Computed values

HSE06 hybrid DFT run on Sn₂Au₂ScLu (P-4m2) (remark: doubtful: it includes the strain energy of another functional's geometry) finished: energy of mixing from ScAuSn and LuAuSn in the F-43m structure = 2.093 meV/atom